Calculated properties

formula, space group, case, functional, remark, result, experimental value
FePt3Ga, C2/c, "(010) surface, 14.5 Å film", HSEsol, -, work function Φ 5.26 eV, -
Ag5Al7, P2/m, "Si substituting for Al (next to 7 Ag and 5 Al), 1 in 14", TM, doubtful: it includes the strain energy of another functional's geometry, energy of substitution 0.40 eV, -
Sc3Sb2S, "P-3m1, #164", "(10-10)-oriented surface, 13.6 Å film", r2SCAN+SOC, -, work function Φ 3.54 eV, -
CdCN2, "R-3m, #166", "cadmium-site iron, 1 in 13", r2SCAN, -, a 3.522 angstrom; lattice parameter c 14.52 angstrom; average distance from the dopant site to its 6 nearest neighbors 2.208 angstrom; relative change in volume per atom -1.610 %, -
MnTeMoO6, -, "oxygen-site nitrogen (3-fold site) in a sheet, 1 in 24", HSE03, not the ground state; doubtful, EA 5.60 eV, -
BiSr2F2, "I4/mmm, #139", "(101)-oriented surface, 11.6 Å film", HSE06, doubtful: it includes the strain energy of another functional's geometry, specific surface energy 0.58 J m-2, -
Sn2TiZrS8, "P2/m, #10", "sulfur-site phosphorus (next to 2 Sn and 1 Ti), 1 in 16", HSE06+D3(BJ), -, average DOS within approximately ±0.4 eV of the Fermi level 0.149 states/eV per atom, -
Pd2MoGe3, "Pmc21, #26", "neutral palladium on the germanium site (next to 2 Ge, 1 Mo and 5 Pd), 24-atom cell", r2SCAN, -, average displacement of first-nearest-neighbor atoms away from the defect site 0.053 angstrom; greatest distance moved by any host atom 0.200 angstrom, -
Co3IrNb2, "P63/mmc, #194", "(10-10)-oriented surface, 8.2 Å film", r2SCAN+rVV10, -, average DOS within approximately ±0.2 eV of the Fermi level 1.182 states/eV per atom, -
InZnCsCl6, "P312, #149", "(11-20)-oriented surface, 9.7 Å film", PBEsol, -, ionization energy 7.38 eV, -
Na2CaSnBr6, R3, -, HSE06, -, calculated max. energy gap near E_F 4.246 eV; calculated ε(lowest unoccupied) − ε(highest occupied) 4.246 eV, -
Ga6N2P3As, "P3m1, #156", "neutral gallium vacancy (next to 3 N and 1 P), 48-atom cell", PBEsol, "doubtful: the moment doesn't fit the electron count, so bands are partly filled on this k-mesh", total spin moment m_s of the cell 0.821 Bohr magnetons; max. atomic spin moment m_s 0.350 Bohr magnetons, -
HfGe3O8, C2/m, "neutral O vacancy (site 3 of 3), 36-atom cell, from the pure elements", vdW-DF2, doubtful: it includes the strain energy of another functional's geometry, formation energy 4.39 eV, -
Sc5NO5, "C2/m, #12", "(100)-oriented surface, 4.7 Å film", HSE06, doubtful: it includes the strain energy of another functional's geometry, specific surface energy 2.59 J m-2, -
Nb2Cr3Co, R-3m, "Fe substituting for Co, 1 in 4", PBEsol, -, energy of substitution 0.04 eV, -
Cu2TiZrSi4, "P4mm, #99", "neutral zirconium vacancy, 32-atom cell", r2SCAN, -, average DOS within approximately ±0.4 eV of the Fermi level 0.389 states/eV per atom, -
Rh2PtS4, "I41/amd, #141", -, r2SCAN, -, a 7.065 angstrom; lattice parameter c 9.608 angstrom, -
La3GeS2, "P-3m1, #164", "(11-20)-oriented surface, 8.5 Å film", r2SCAN+SOC, -, average DOS within approximately ±0.2 eV of the Fermi level 0.467 states/eV per atom, -
NaK2SbO4, "I-4, #82", -, MACE-MPA-0+D3(BJ) (machine-learned potential), -, E_f -1.79 eV atom⁻¹, -
Al16P10SiAs5, P1, middle pair, LDA, doubtful: it includes the strain energy of another functional's geometry, defect pairing energy (negative when pairing is favourable) -0.117 eV, -
NiFe3Co4, "P-6m2, #187", -, PBEsol, -, E_f 0.06 eV atom⁻¹, -
double perovskite MoFeSr2O6, "I4/m, #87", "(100)-oriented surface, 5.5 Å film", PBEsol, -, average DOS within approximately ±0.2 eV of the Fermi level 0.282 states/eV per atom; spin polarisation of the electronic states near the Fermi level -99.73 %; max. atomic spin moment m_s 3.126 Bohr magnetons, -
PtSSe, P-3m1, -, r2SCAN+D3(BJ), -, a 3.637 angstrom; mass per unit volume 8.557 g/cm3; mean nearest-neighbour distance 2.440 angstrom; average interlayer distance d 5.185 angstrom, -
Cu3NiCo3, "R3m, #160", "(11-20)-oriented surface, 4.9 Å film", r2SCAN, -, net magnetic moment μ 0.94 μ_B/atom, -
Cd3Zn2S2Te3, Imm2, -, PET-OMAD-S (machine-learned potential), -, bulk elastic modulus 51 GPa, -
Na6H2Cl3F, "Cm, #8", -, SevenNet-l3i5 (machine-learned potential), -, atomic volume 18.9 Å^3/atom, -
ZnCo2Zr, "P4/mmm, #123", "zinc-site magnesium, 1 in 8", r2SCAN, -, energy of substitution 0.59 eV, -
AlRuCrHf, "F-43m, #216", "(110)-oriented surface, 15.4 Å film", HSE06, -, calculated band gap 0.00 eV, -
A15 Mo3Al, Pm-3n, "Pb substituting for Mo, 1 in 24", HSEsol, -, average DOS within approximately ±0.4 eV of the Fermi level 0.397 states/eV per atom, -
HgRbBr3, "C2/m, #12", "(001)-oriented surface, 20.4 Å film", HSE06, -, ionization energy 7.08 eV, -
ordered Ga0.8Al0.2As, "Cm, #8", -, HSE06@PBE, -, calculated lowest direct bandgap 1.494 eV, "Ga0.8Al0.2As (alloy, F-43m): band gap 1.76 eV (film, low temperature, -400 mV bias, photocurrent onset)"
NiIr3, -, "(100)-oriented slab, about 8 Å thick, with Be for the outermost Ir", r2SCAN, -, work function Φ 3.75 eV, -